formula  space group  method  result
Nb4NiB  P4/mcc  DFT-r2SCAN  plasma frequency 2.59 eV; square root of the mean-square Fermi velocity 2.68 ×10⁵ m/s; electrical resistivity times electron MFP 21.1 ×10⁻¹⁶ Ω m²; smallest principal plasma frequency 2.21 eV; largest intraband plasma frequency 3.22 eV; resistivity × MFP along the best axis 14.3 ×10⁻¹⁶ Ω m²
BaIn2O4  P21/c  DFT-r2SCAN  elastic stiffness constant C11 208 GPa; elastic stiffness constant C12 73.9 GPa; elastic stiffness constant C13 73.1 GPa; elastic stiffness constant C22 225 GPa; elastic stiffness constant C23 99.6 GPa; elastic stiffness constant C33 209 GPa
HfZr4Ag  P4/mmm  DFT-r2SCAN  Zr–Ag nearest-neighbor distance 3.03 Å; dNN(Zr–Zr) 3.17 Å; Hf–Zr nearest-neighbor distance 3.18 Å
Tl2UNpS6  P21/c  r²SCAN+rVV10  distance to the convex hull 89 meV per atom; cohesive energy of the solid 4.58 eV/atom; calculated density 6.76 g/cm3; formation enthalpy with spin-orbit coupling -1.155 eV/atom
Pt4La2Ca3  P21/c, No. 14  DFT-r2SCAN  Ca 3d contribution to N(EF) in states per eV per Ca atom 0.19; La 5d contribution to N(EF) in states per eV per La atom 0.55; La 4f contribution to N(EF) in states per eV per La atom 0.052; Pt 5d contribution to N(EF) in states per eV per Pt atom 0.076
AcCs5O4  C2/m, No. 12  r²SCAN+rVV10  Ac–O nearest-neighbor distance 2.55 Å; Cs–O nearest-neighbor distance 2.75 Å
Ga4AuCu3La2  P-4m2, No. 115  DFT-r2SCAN  average net Bader charge per La atom 1.55 e; average net Bader charge per Cu atom -0.50 e; average net Bader charge per Au atom -1.08 e; average net Bader charge per Ga atom -0.13 e
NaInNpCl6  P-31c  r²SCAN+rVV10  Nv at 300 K 1.9e+19 cm⁻³; VB1–VB2 splitting in the spin channel of the VBM 0.08 eV; ΔE to VB top of opposite spin 0.08 eV
Na2CmF6  P-3, No. 147  DFT-r2SCAN  Cm magnetic moment 5.62 μB
La3SbTe2  C2/c, No. 15  r²SCAN+rVV10  volume per atom 34.1 Å^3/atom
Pb3InZr5  P63/mcm, No. 193  DFT-r2SCAN  product of resistivity and electron mean free path along the least favourable axis 37.7 ×10⁻¹⁶ Ω m²
TaGa2Sr3O9  P-3m1, No. 164  DFT-r2SCAN  elastic stiffness constant C11 292 GPa; elastic stiffness constant C12 112 GPa; elastic stiffness constant C13 112 GPa; elastic stiffness constant C33 299 GPa; elastic stiffness constant C44 90.1 GPa; elastic stiffness constant C14 2.0 GPa
La2CaTe4  P2/m, No. 10  r²SCAN+rVV10  bulk elastic modulus 33 GPa
Ta2Y5O12  C2/m, No. 12  DFT-r2SCAN  total magnetic moment per atom 0.00 μB per atom
MgCu2O4  I41/amd, No. 141  DFT-r2SCAN  average net Bader charge per Cu atom 1.33 e; average net Bader charge per Mg atom 1.76 e; average net Bader charge per O atom -1.11 e
YMg14Al  Amm2  DFT-r2SCAN  R(450 nm) 82 %; R(550 nm) 82 %; R(633 nm) 83 %; R(650 nm) 83 %